Task: estimate the r²SCAN+rVV10 result for Sc/F co-doped o-HfO2 (nonpolar Pbcn, Sc on 6.25% of cation sites, F on 3.12% of anion sites) (cell and ions relaxed to zero stress, single Hf30Sc2O62F2 SQS cell).
Answer: ECN of F 2.9 and mean F bond length 2.211 Å

Q: What does r²SCAN+rVV10 give for ZrO2 in the monoclinic P21/c phase, La substituting on 12.5% of cation sites and F on 6.25% of anion sites (cell and ions relaxed to zero stress, single Zr28La4O60F4 SQS cell)?
A: The ECN of F is 2.7 and the mean F bond length is 2.270 Å.

Q: What does r²SCAN+rVV10 give for antipolar orthorhombic (Pbca) ZrO2 with La on 3.12% of the cation sites and F on 1.56% of the anion sites (stress-free, one quasi-random Zr31LaO63F cell)?
A: The ECN of F is 2.6 and the mean F bond length is 2.227 Å.

Task: estimate the r²SCAN+rVV10 result for the polar Pca2₁ phase of ZrO2 with 6.25 cat.% Sc and F on 3.12% of anion sites (cell and ions relaxed to zero stress, single Zr30Sc2O62F2 SQS cell).
Answer: ECN of F 2.9 and mean F bond length 2.219 Å